Computed values

crystal  space group  system  method  remark  result  experiment
stillwellite-type SrBPO$_{5}$  -  $\mathrm{H_{i}}^{0}$, 24-atom cell  RS-DDH  doubtful: differences from other cells or methods may come from unequal k-meshes, smearings or other settings  largest spin moment on one atom 0.695 μB  -
Cs2RuCl6  Fm-3m  (110) surface, 3.6 Å film  AM05  -  largest spin moment on one atom 1.360 μB  -
rutile MoO2  P42/mnm  (101) surface, 5.2 Å film  HSE06  -  largest spin moment on one atom 0.000 μB  -
AlVZnO$_{4}$  Imma  -  HSEsol  -  largest spin moment on one atom 1.651 μB  -
VTaO4  P21/c  (001) surface, 7.5 Å film  r2SCAN+D3(BJ)  -  largest spin moment on one atom 1.658 μB  -
spinel Ni$_{2}$GeO$_{4}$  -  -  PBEsol+U  -  largest spin moment on one atom 1.792 μB  ordered moment = 2.2 μB (cubic, for Ni, 4.2 K)
Mg2Mn2TeSe3  Fmm2  -  HSE06  not the ground state  largest spin moment on one atom 4.489 μB  -
TiYGe(100) surface  I4/mmm  4.0 Å film  HSE12  -  largest spin moment on one atom 1.311 μB  -
MnCs$_{2}$Cl$_{6}$(110) surface  Fm$\bar{3}$m  3.6 Å film  r2SCAN  -  largest spin moment on one atom 3.010 μB  -
K3WO3F3  R3  Cl substituting for O, 1 in 9  RS-DDH  doubtful: the result may have an error that comes from the set-up or the analysis  largest spin moment on one atom 0.434 μB  -
Sn$_{2}$VTiS$_{8}$  P2/m  atomically thin sheet, 2 layers  HSE06+D3(BJ)  -  largest spin moment on one atom 1.047 μB  -
OsCl4  Cmmm  -  r2SCAN+rVV10  -  largest spin moment on one atom 1.193 μB  -
GeTiSe$_{3}$  R$\bar{3}$  atomically thin sheet, 2 layers  r2SCAN  -  largest spin moment on one atom 0.000 μB  -
CrF5  Pbcm  -  EV93  -  largest spin moment on one atom 0.962 μB  -
CoBaO$_{2}$  P3$_{1}$21  -  PBEsol+U+SOC  -  largest spin moment on one atom 2.719 μB; largest orbital moment on one atom, in size 0.181 μB  -
ReLi$_{2}$Br$_{6}$  P$\bar{3}$1m  -  HISS  not the ground state  largest spin moment on one atom 2.367 μB  -
double perovskite TiNiLa$_{2}$O$_{6}$(010) surface  -  11.1 Å film  WC  -  largest spin moment on one atom 1.537 μB  -
Ce$_{2}$SeF$_{4}$(10$\bar{1}$1) surface  R$\bar{3}$m  10.5 Å film  PBEsol  -  largest spin moment on one atom 0.970 μB  -
TiCrAgS$_{4}$  I2$_{1}$2$_{1}$2$_{1}$  -  PBEsol+U  -  largest spin moment on one atom 3.247 μB  -
VMgO$_{2}$  C2/m  -  PBEsol  -  largest spin moment on one atom 1.944 μB  -
ordered In$_{0.5}$Al$_{0.5}$O  R$\bar{3}$m  $\mathrm{Vac_{In}}^{0}$, 28-atom cell  AK13  -  largest spin moment on one atom 0.056 μB  -
UNaK$_{2}$Cl$_{6}$  Fm$\bar{3}$m  -  HSE06  -  largest spin moment on one atom 2.912 μB  -
CoBaP$_{2}$O$_{7}$  P$\bar{1}$  -  N12  -  largest spin moment on one atom 2.555 μB  -
Rb2NiBr5  I4mm  (100) surface, 7.4 Å film  r2SCAN  -  largest spin moment on one atom 0.903 μB  -